r²SCAN ΔSCF on r²SCAN+rVV10 geometries gives a surface Ta atom (bonded to 3 N, and to Cl and Hf of the adsorbate; level with the adsorbate-free surface's top heavy atom; one of 2 alike) beside reacted HfCl4 (split into Cl2Hf (on Ta) and 2 × Cl (on Ta)) on bare θ-TaN(0001), ending in Ta (coverage 1.12 per nm²) (remark: its lab check passed, but had no case like this; the surface is metastable, as it has a lower form; other products may be lower) a ΔEB(Ta 4f7/2) relative to the substrate line of -1.09 eV, an initial-state contribution to the substrate-referenced tantalum 4f7/2 binding-energy shift of -0.64 eV and a Ta 4f7/2 final-state shift vs. the substrate line of -0.45 eV.